Calculated properties

Crystal; Case; Method; Remark; Zn 1s binding energy shift in the initial-state approximation, relative to the Zn mean in the pristine film [eV]; Zn 1s binding energy shift in the initial-state approximation, relative to the same atom without the defect [eV]
InGaZnO4 in a low-density amorphous state at 5.53 g/cm³; "Zn atom (bonded to 4 O and 1 H; to 4 O without the defect; 2.14 Å from the defect) at interstitial H (charge -1; as H on metal; nearest metals Ga at 1.7 Å, Zn at 1.8 Å, Zn at 2.1 Å, Zn at 3.3 Å and Ga at 3.7 Å)"; r2SCAN; "not checked against measurements; a learned potential made the glass; usually not the lowest form at this charge; includes a lasting rearrangement of the glass; without the cell's charged background, about 0.2 eV higher per unit of positive charge; with the core hole its sign may differ"; -0.61; 0.01